Simulation summary

Calculations on AlGa3Sn4Te4 in Pm with rVV10 yield a bulk modulus B of 27 GPa.

Calculations on a Nb-for-Fe substitution in CuAl2-type FeSn2 (1 in 8) with PBEsol (remark: not the ground state) yield a ΔE_sub of 0.00 eV.